Simulation summary

YLuTa2N4O2 (Fmm2), same cell size and shape as LaLuTa2N4O2 by mBEEF -> onset of strong absorption (10 per μm) 2.009 eV, reflectance at 589 nm 32.48 %, refractive index at 589 nm 3.538, extinction coefficient at 589 nm 0.605, refractive index at 193 nm 2.102, extinction coefficient at 193 nm 1.467
naquite (FeSi), -4.5% (110) biaxial strain by HSEsol -> onset of strong absorption (10 per μm) 1.365 eV, reflectance at 589 nm 44.93 %, refractive index at 589 nm 4.573, extinction coefficient at 589 nm 1.470, refractive index at 193 nm 2.931, extinction coefficient at 193 nm 1.806